Calculated properties

1. copper dialuminide in I4/mcm, silicon atoms randomly occupying aluminum lattice sites, 2.9 per 100 lattice sites, or 4% of the Al sites, atoms at rest, averaged over directions: r²SCAN + Kubo-Greenwood on PBEsol geometries (remark: may be somewhat high, as the method gives the perfect crystal a resistivity too) residual resistivity 4.9 μΩ cm, residual resistivity per defect concentration 1.7 μΩ cm per % of sites